Calculated properties

With r²SCAN on r²SCAN+rVV10 geometries, we obtain for intact adsorbed acetic acid on HfO2(001) (monoclinic, aminated, 3.8 bridging NH2 + 3.8 bridging OH per nm²) (adsorption density 0.95 nm⁻²) (remark: the surface is metastable, as it has a lower form; at best metastable, as a reacted form is lower; a bond of the surface opens) a ΔVL on adsorption with respect to the adsorbate-free substrate of -0.24 eV. Calculations on the Ga_{Sn}–H_{i} center in tetragonal rutile SnO2 (charge state 0) with r2SCAN (remark: such values missed their lab check) yield a ΔEB(O 1s) w.r.t. perfect bulk (initial-state approx., 1 atom, 3.9 Å from defect center) of 0.25 eV. Calculations on the reaction CH2C(O)O* + O* → CHC(O)O* + OH* on the Mo(110) surface with RPBE//rev-vdW-DF2 yield a reaction barrier referenced to the separately adsorbed reactants of 1.65 eV. With RPBE//r²SCAN+rVV10, we obtain for the etch step (*Si)2(*SiH)SiH + HCl(g) → (*Si)2SiHCl + *SiH2 (HCl breaking the Si-Si dimer bond; doped with As; As in place of a subsurface Si, two bonds from the site) on H-terminated Si(100)-(2×1) (one H per dimer atom) (1.18 nm² surface cell) (remark: not checked against measurements; a state is metallic, and so sensitive to the k-mesh) an adsorption energy E_ads before reaction (negative = exothermic) of 0.07 eV. Calculations on the gas-phase dissociative ionization e⁻ + Ta(NtBu)(NEt2)2 → Ta(NtBu)(NEt2)⁺ (rearranged) + NEt2 + 2 e⁻ with PBE0-D3(BJ)//ωB97X-D3(BJ) (remark: not checked against measurements) yield a reaction threshold energy from thermochemistry at 0 K of 9.52 eV. With RPBE at r²SCAN's lattice, we obtain for C on Si's site next to interstitial Cu in α-quartz SiO2 (space group P3221) (charge +1, C2 symmetry) (remark: the structure may be metastable in r2SCAN) an average distance between the defect C atom and 2 neighboring O atoms of 1.368 Å. Calculations on the intermediate in the aqueous cleavage of the Si-O bond of Si(OH)3-OSiH3 (a cluster model of SiO2) by acid hydrolysis with H3O⁺ (3 further explicit waters, etchant at 1 mol/L, associative path; at this point: adduct) with B3LYP-D4/C-PCM yield a Si(central)–O(leaving) bond length of 1.868 Å. Calculations on wurtzite AlN co-doped with Li (12.5% of cation sites) and P (12.5% of cation sites) (fully relaxed, single Al36Li6P6N48 SQS) with r²SCAN+rVV10 yield a volume per cation site of 20.48 Å3, a ratio of the c to the a lattice parameter of 1.598 and a mean wurtzite internal parameter u of 0.3874.